Calculated properties

DFT (r2SCAN) run on tetragonal V4Co5Sb5 [I-4], +1% biaxial strain in the (100) plane (remark: doubtful) finished: electron effective mass = 1.20 mₑ
DFT (r2SCAN) run on AgAlTe2 [I-42d] finished: electron effective mass = 0.14 mₑ
DFT (PBEsol) run on PbMn2F6 [P-31m], on the lattice of PbCo2F6 finished: electron effective mass = 0.59 mₑ
HSE06+D3 run on monoclinic PbRuO3 [P2_1/m] finished: electron effective mass = 1.40 mₑ